compound; space group; system; theory; density of states within about 0.2 eV of the Fermi level [states/eV per atom]
NiAuSn3; P21/c; (110) surface, 9.2 Å film; DFT (LDA); 0.387